{"compound": "Rb4AlIn2GaAs4O2", "space_group": "P1", "method": "DFT (r2SCAN)", "alloy formation enthalpy from the Cm parent compounds Rb₂InGaAs₂O and Rb₂AlInAs₂O [meV per atom]": 0.776}